First-principles data

When Cu4NiO5 (copper nickel oxide) [I4/m, #87] is calculated with r²SCAN, the density ρ is 6.75 g/cm^3, the E_hull (compound itself excluded from the hull) is 123 meV per atom and the cohesive energy E_c is 4.16 eV atom⁻¹.

When CuFeCl4 [I-4] is calculated with r²SCAN, the calculated electronic band gap is 0.90 eV.

We ran DD-r2SCANH with spin-orbit coupling on Ag2MgSiSe4 [I-42m] and found that its calculated electronic band gap is 2.18 eV.

We ran r²SCAN on intermetallic KHg4 [I4/mmm, #139] (no spin) and found that its V/N is 30.8 A^3/atom.

We ran r2SCANh on KNaNb2O6 (potassium sodium niobium oxide) [R3, #146] and found that its calculated electronic band gap is 5.30 eV.

When TbTa2B6 (terbium tantalum boride) [P6/mmm, #191] is calculated with PBE, the enthalpy of formation is -0.66 eV atom⁻¹.

We ran r²SCAN on intermetallic Li4Sn [R-3m, #166] and found that its net magnetic moment μ is 0.05 μB/atom.

When spinel Co2TiO4 [Fd-3m] (double counting: following, kelvin: 600) is calculated with PBEsol+DMFT at 600 K, paramagnetic, the largest persistent on-site moment along one axis in the paramagnetic DMFT solution is 2.9 μB and the largest equal-time local moment along one axis in DMFT is 2.88 μB.

When intermetallic TbNiIn2 [Cmcm, #63] is calculated with PBE, the V/N is 21.1 A^3/atom.

We ran r2SCAN+U on Mo7O(P2O7)6 [P1] (remark: the magnetic order is undecided) and found that its maximum local magnetic moment is 1.73 μB, its spontaneous magnetization is 0.00 T and its energy change from FM to the most stable non-FM ordering is -2 meV per magnetic atom.

When Fe6O5Cl8 [C2/m] is calculated with r2SCAN+U, the V/N is 21.2 A^3/atom.

We ran r²SCAN on intermetallic LaCuBi2 [P4/nmm, #129] and found that its B_0 is 62 GPa.